According to rev-vdW-DF2//r2SCAN+rVV10, the reaction Co* + SiF4(g) → [1 Si in Co's place, with 2 F adsorbed]* + CoF2(g) at a top Co atom (originally bonded to 5 O) on bare CoO(100) (1.42 nm² cell) (remark: not checked against measurements; its electronic state is in doubt) has a reaction energy of the conversion of 1.90 eV.